Calculated properties

Compound; Space group; System; Functional; Result
GaAs; F-43m; O_As at the As core of the 90° Shockley partial dislocation, Burgers vector 1/6⟨112⟩, line along ⟨110⟩, glide plane (111), core structure: glide set, with the double-period reconstruction, one defect per 16.0 Å of line; r2SCAN; "distance between O and its closest neighboring atom at the core, charge -1 1.93 Å; net atomic charge of O at the dislocation core from Löwdin population analysis, charge state -1 -0.69 e; distance of the lowest-energy site from the dislocation core centre, charge state -1 3.8 Å; excess Voronoi volume of its most stable site in the clean dislocation core, for charge state -1 -2.0 %"
Mo; Im-3m; interstitial oxygen atom at the 71° 1/2⟨111⟩ dislocation (mixed character), b = 1/2⟨111⟩, ξ ∥ ⟨111⟩, (110) glide plane, defect repeated periodically every 8.1 Å along the line; PBEsol; "dNN(O) in the bulk 1.93 Å; net charge on the oxygen atom from Löwdin population analysis, in the bulk -0.56 e"
Ti; P63/mmc; interstitial O at the prismatic ⟨a⟩ edge dislocation, Burgers vector 1/3⟨11-20⟩, line along [0001], glide plane (1-100), one defect per 9.2 Å of line; PBEsol; "dNN(O) in the bulk 2.06 Å; net charge on the oxygen atom from Löwdin population analysis, in the bulk -0.63 e"
Co; P6_3/mmc; O interstitial at the 1/3⟨11-20⟩{1-100} edge dislocation, dislocation with 1/3⟨11-20⟩ Burgers vector on the (1-100) slip plane, line sense along [0001], supercell length 8.2 Å per defect along the line; RPBE; "distance between O and its closest neighboring atom at the core 1.98 Å; Löwdin atomic charge of O at the dislocation core -0.91 e; Hirshfeld magnetic moment of O at the dislocation core 0.17 μB; core-centre distance of the minimum-energy site 1.2 Å; excess Voronoi volume of the lowest-energy site, evaluated in the undecorated dislocation core 5.4 %"